DFT results

Formula, Case, Functional, Remark, E(host + gas) − E(host) − E(free gas) at the most stable site (median of 5 cells) [eV]
Si4O5N2 in non-crystalline form, one CO molecule, PBE0-D3(BJ) on r²SCAN+rVV10 geometries, "not checked against measurements; a learned potential made the glass; for the intact gas, which may also react with the glass; in some cells a lower site may be missing", -0.16